interstitially incorporated Ta in amorphous InGaZnO4, q = +5, midgap Fermi level, mean over the most stable site in each supercell / r2SCAN (remark: not checked against measurements; a learned potential made the glass) / E_sol (ref. bulk Ta): -8.60 eV / E_sol vs. isolated Ta atom: -16.52 eV
HfZrO4 in #7, Hf-site Mg paired with an O vacancy defect (Mg_Hf–Vac_O), O site, 2 Hf + 1 Zr neighbours at a mean 2.11 Å, net moment 0 μB at charge 0 and 1 μB at charge -1 / DD-r2SCAN (remark: from an extrapolated curve; such barriers missed their lab check, and real ones can be far lower) / E_b,n (classical, CC diagram, q = 0 before capture): 0.05 eV
cleavage of the Si–O bond by aqueous HF2⁻ in the Si(OSiH3)F2-OSiH3 cluster model of SiO2, no extra explicit waters, [etchant] = 1 mol/L, by an associative mechanism / r2SCAN-D4/SMD//B3LYP-D4 (remark: this method missed its lab check; the change with temperature is unreliable; with so few waters the barrier may be far off) / log10 of the pseudo-first-order Eyring rate constant per bond in s⁻¹ at 80 °C and 1 mol/L etchant: 3.5
Si(110):H (1 H per top Si), etch step H2O2(g) → H2O (near the surface, with no covalent bond to it) + O (on the site's own Si and its neighbour Si), with the surface's Si-Si (the named bond) parted (the first reaction of H2O2 near the Si-Si chain bond of (*Si)(*SiH)2SiF), supercell cross-section 1.25 nm² / RPBE//r2SCAN+rVV10 (remark: r2SCAN+rVV10 missed its lab check on barriers; another bond may react more easily) / activation energy from the adsorbed state: 0.63 eV / transition-state energy minus the sum of the isolated reactant energies: 0.72 eV / E_a (reverse): 4.91 eV / overall activation energy (maximum energy increase from any state to any subsequent state): 0.72 eV
amorphous In-Ga-Zn oxide (In:Ga:Zn = 3:1:1), Zn atom (neighbours O at 2.11, 2.14, 2.15, 2.23 and 2.26 Å; H at 1.80 Å; nearest metal Zn at 3.10 Å; 1.8 Å from the defect) at an O vacancy holding one H (charge -1; as H on metal; the missing O was bonded to 2 In, 1 Ga and 1 Zn; nearest metals Zn at 2.0 Å, Ga at 2.1 Å, In at 2.3 Å, In at 2.5 Å and In at 3.2 Å) / r2SCAN (remark: not checked against measurements; a learned potential made the glass; it may ionize in a larger cell; metals trap two of the electrons, and in HSE06 such forms are almost never as stable as charge +1; without the cell's charged background, about 0.2 eV higher per unit of positive charge; with the core hole its sign may differ) / initial-state zinc 1s core-electron binding energy minus its mean value in the film without defects: 0.13 eV / Zn 1s binding energy shift in the initial-state approximation, relative to the same atom without the defect: 0.08 eV
amorphous Ga-Zn-O with Ga:Zn = 1:1, Zn atom (bonded to 4 O; 2.46 Å from the defect) at interstitial H (charge +1; as a hydroxyl; nearest metals Zn at 2.5 Å, Ga at 2.5 Å, Ga at 2.5 Å, Ga at 2.6 Å and Zn at 2.8 Å) / r2SCAN (remark: such values missed their lab check; a learned potential made the glass; includes a lasting rearrangement of the glass) / nuclear quadrupole coupling constant C_Q of ⁶⁷Zn: 20.1 MHz / quadrupole asymmetry parameter η: 0.65
p(2×2)-O/Ir(111) (0.25 ML, fcc hollow), F atom (bonded to Ir of the surface; one of 3 alike) of reacted ClF3 (split into Cl (on Ir) and 3 × F (on Ir)), at a coverage of 0.98/nm² / PBEsol ΔSCF on r2SCAN+rVV10 geometries (remark: not checked against measurements; other products may be lower) / ΔE_B(F 1s) + Φ(adsorbate-free surface), relative to the average over 3 F bonded to Cl in gaseous ClF3: -5.37 eV
amorphous Ga-Zn-O with Ga:Zn = 2:1, Ga atom (with a share of the trapped electrons; neighbours O at 1.85, 2.00 and 2.00 Å; nearest metal Ga at 2.47 Å; 1.76 Å from the defect) at an O vacancy with one H 3.5 Å away (charge -1; as H on metal; the missing O was bonded to 2 Ga and 1 Zn; the metals nearest to the vacant site are Ga at 1.3 Å, Ga at 1.8 Å, Zn at 2.1 Å, Ga at 3.2 Å and Ga at 3.5 Å) / HSE06 on r2SCAN geometries (remark: such values missed their lab check; a learned potential made the glass; metals trap two of the electrons; the sign means little, as η is near 1) / NQCC C_Q for Ga-71: -26.6 MHz / quadrupole asymmetry parameter η: 0.94
clean rutile GeO2(110) slab, ordered monolayer of the sulfonic acid C18H38O3S (R-SO3H → RSO3* + H*, R = octadecyl, H* on a surface anion), surface density 3.74 molecules per nm², 2 in each cell / r2SCAN+rVV10 on rev-vdW-DF2 geometries (remark: not checked against measurements; sensitive to the slab's thickness) / SAM formation energy per molecule vs the unfunctionalized surface and gas-phase precursor (negative if exothermic): -3.74 eV
alpha-GaN, Ga-site Mn paired with Ga-site Sn (Mn_Ga–Sn_Ga), charge +1, spin 2, about C1 symmetry, nucleus: Mn with 4 N at 1.94 to 2.06 Å, part of the defect and with the most spin / r2SCAN on HSE06 geometries (remark: not checked against measurements) / C_Q(⁵⁵Mn): 61.2 MHz
interstitially incorporated Ge in amorphous Si4O5N2, for q = +2, averaged over cells with only the lowest-energy site of each counted / r2SCAN (remark: this method missed its lab check; a learned potential made the glass) / nearest-neighbor distance of Ge: 1.92 Å
the second intermediate in the aqueous oxidation of the Ga-P bond of GaCl2(H2O)-PH2 (a cluster model of GaP) by H2O2, 3 further explicit waters, etchant at 1 mol/L, multistep oxidation; at this point: with the bond whole and a new group other than water on the metal / ωB97M-V/SMD//B3LYP-D4 / Ga(central)–P(leaving) Wiberg index: 0.55 / net atomic charge of the gallium centre from intrinsic atomic orbitals: 0.88 e / charge of the departing P atom in the intrinsic atomic orbital basis: 0.29 e
bare AlN(10-10) surface, C atom (bonded to 2 H and C, and to Al of the surface) of intact adsorbed AlEt3, at a coverage of 1.08/nm² / r2SCAN ΔSCF on r2SCAN+rVV10 geometries (remark: not checked against measurements; partly dissociated, with a bond stretched by over 18%; at best metastable, as a reacted form is lower) / XPS chemical shift of C 1s with respect to C bound to 2 H, C and Al in gaseous triethylaluminium: -0.12 eV / initial-state effect on the C 1s BE shift, referenced to C with 2 H, C and Al neighbours in gas-phase triethylaluminium: 1.22 eV / final-state part of the C 1s CLS vs. C bonded to 2 H, C and Al in gas-phase triethylaluminum: -1.34 eV
In2O3 (amorphous), O atom (bonded to 3 In at 2.08 to 2.16 Å), melt-quench model no. 6, without defects / HSE06 on r2SCAN geometries (remark: such values missed their lab check; a learned potential made the glass) / C_Q(¹⁷O): 6.71 MHz
Al/Al(111), single adatom at a B-type step with alternating Al and Ni edge atoms / transition-state theory on RPBE with r2SCAN+rVV10's prefactor (remark: the same calculation in r2SCAN+rVV10 missed its lab check on barriers; the adatom is metastable, as it's lower once it enters or rearranges the surface; probably depends on the cell's size; the clean slab's structure differs between functionals; the added element's arrangement is assumed; only a scale, as the barrier is under 3 kT) / interlayer mass-transport rate per path, exchange mechanism, downward, at 400 °C: 2.4e+11 s⁻¹
GaSb in #216, lattice Ga atom given an initial recoil energy, 7.57 eV transferred to an atom coordinated to 4 Sb, single event, 144 atoms per cell, 0 K, initial momentum along [0.27 -0.77 1], 48° off the direction to a bonded atom, Ga lying 4.2 Å downrange at a lateral offset of 1.1 Å / HSE06 on r2SCAN geometries (remark: not checked against measurements) / E_stored (relaxed defect configuration): 4.66 eV
Mo at the Σ3 (111)[1-10] symmetric tilt grain boundary in fcc Rh, one solute atom per 0.75 nm² / RPBE (remark: the same calculation in r2SCAN missed its lab check) / impurity segregation energy from substitutional solution in bulk rhodium, energetically most favourable site (negative if bound): -0.05 eV
Mo-doped α-Ga2O3 (R-3c) with 3.12% of the Ga sites substituted (1.3×10²¹ cm⁻³), periodically doped with neutral impurities, r2SCAN cell parameters from before doping, excluding SOC / HSE06 on r2SCAN geometries (remark: not checked against measurements) / host-core-aligned shift of the valence band maximum (VBM) with doping: -0.036 eV / unfolded spectral weight of the valence band maximum: 96 % / Mo character at the top of the valence band: 0.1 % / VB edge exchange splitting (minority spin minus majority spin): 0.014 eV / CBM shift upon doping, with host-core alignment: 0.100 eV / Bloch character retained by the conduction band edge: 97 %
Nb self-diffusion along the Σ3 (111)[1-10] symmetric tilt grain boundary in bcc Nb / RPBE (remark: the same calculation in r2SCAN missed its lab check; the interface's composition is only metastable; a lower structure of the clean boundary exists) / migration activation energy of Nb monovacancies along [1-10]: 0.23 eV / migration activation energy of Nb monovacancies along [11-2]: 0.23 eV / niobium self-interstitial migration barrier, [1-10] direction: 1.08 eV / niobium self-interstitial migration barrier, [11-2] direction: 1.08 eV
second transition state in the aqueous cleavage of the Si-Cl bond of Si(SiH3)3-Cl (a cluster model of silicon after a halogen's etch) by acid hydrolysis with H3O⁺, 4 further explicit waters, etchant at 1 mol/L, associative path; at this point: Si-Cl breaks and 2 H transfers / B3LYP-D4/C-PCM / Si-Cl bond distance (bond to the leaving group): 2.847 Å / imaginary frequency magnitude: 387 cm-1
polar orthorhombic (Pca21) Hf0.5Zr0.5O2 with Y on 6.25% of the cation sites and Ta on 6.25% of the cation sites, (001) film at -2% biaxial strain, one quasi-random Hf14Zr14Y2Ta2O64 cell, uniform polarization reversal through the tetragonal structure / LDA (remark: the same calculation in r2SCAN+rVV10 missed its lab check; real films switch at far lower fields) / E_c,int from the path's maximum slope, forward direction: 12.2 MV/cm / backward intrinsic coercive field (maximum-slope estimate from the switching path): 12.4 MV/cm
bare Mo(110) surface, Si atom (in BrSi; bonded to Br, and to 4 Mo of the surface) of reacted SiBr4 (split into BrSi (on Mo) and 3 × Br (on Mo)), at a coverage of 0.89/nm² / RPBE ΔSCF on r2SCAN+rVV10 geometries (remark: its lab check passed, but had no case like this; other products may be lower) / Si 2p3/2 binding energy (referenced to the Fermi level, calibrated to one measured line): 99.10 eV
tetragonal ZrO2:Y,V (P42/nmc, 6.25% Y and 6.25% V relative to all cations), stress-free, Zr28Y2V2O64 SQS supercell, one configuration / r2SCAN+rVV10 / mean BEC of Y: 4.06 e / mean BEC of Zr: 5.46 e / mean BEC of V: 4.84 e / mean BEC of O: -2.67 e
cubic TaN(100) from a bare start, with 5.2 N per nm² substituted, each by 2 O, reaction N(surface) + O2(g) → 2 O(surface) + 1/2 N2(g), 0.77 nm^2 surface supercell / RPBE//r2SCAN+rVV10 (remark: not checked against measurements; a rebuilt layer, which a real surface needn't reach; the slab may be too thin; the starting surface has a lower form) / integral reaction energy at this coverage, averaged from zero coverage: -6.88 eV